Simulation summary

At the PBEsol, for the best-conducting or the mean polarisation level, Sc2In2Se [R-3m] (wavelength: 633, thickness: 10) (remark: above a zero of ε1 at 5.50 eV that is too damped to count) shows a lowest plasmon energy for the most conductive or the average polarisation of 13.58 eV.